Computed values

- Ba2CuScO4 (P4/mmm), gap: HSE06, wavelength: 589, thickness: 500: r²SCAN with independent particles and HSE06's gap, at 589 nm refractive index n at 589 nm (below the direct band gap) 2.096, birefringence Δn at 589 nm for a photon energy below the direct gap 0.016
- Ba3W2O9 (C2/c), gap: HSE06, wavelength: 589, thickness: 500: r²SCAN with independent particles and HSE06's gap, at 589 nm refractive index n at 589 nm (below the direct band gap) 2.161, birefringence Δn at 589 nm for a photon energy below the direct gap 0.106
- Zn3Ta2O8 (C2/c), gap: G0W0, wavelength: 589, thickness: 500: r²SCAN with independent particles and G0W0's gap, at 589 nm refractive index n at 589 nm (below the direct band gap) 1.98, birefringence Δn at 589 nm for a photon energy below the direct gap 0.026
- BaAl2Sb2O7 (R32), gap: HSE06, wavelength: 589, thickness: 500: r²SCAN with independent particles and HSE06's gap, at 589 nm refractive index n at 589 nm (below the direct band gap) 1.85, birefringence Δn at 589 nm for a photon energy below the direct gap 0.101